Computed values

formula  symmetry  system  method  remark  density of states within about 0.4 eV of the Fermi level [states/eV per atom]
AuCuIn2Sn4  No. 156  neutral antisite indium on the gold sublattice (InAu), supercell size: 32 atoms  SG4  doubtful: the cell, or its vacuum, may be too small for this result  0.433